Calculated properties

According to HSE06, Fe_{i}-Au_{Si} in Si (charge -1, spin 2, about Cs symmetry, nucleus: Si with 4 Si at 2.34 to 2.41 Å and 1 Fe at 2.57 Å, 2.57 Å from the atom with the most spin) (remark: the ground state is unsure; the isotropic part lacks core polarization) has a principal ²⁹Si hyperfine value (smallest in size) of -5.40 MHz, a principal ²⁹Si hyperfine value (middle in size) of -6.44 MHz and a principal ²⁹Si hyperfine value (largest in size) of -7.35 MHz.

At the HSE06 level, Cu_{Si} in zinc blende SiC (3C polytype, charge 0, spin 3/2, about Td symmetry, nucleus: Si with 4 C at 1.88 to 1.89 Å, 5.34 Å from the atom with the most spin, mean of 12 alike) (remark: the isotropic part lacks core polarization) shows a principal ²⁹Si hyperfine value (smallest in size) of 0.43 MHz, a principal ²⁹Si hyperfine value (middle in size) of 0.57 MHz and a principal ²⁹Si hyperfine value (largest in size) of 0.64 MHz.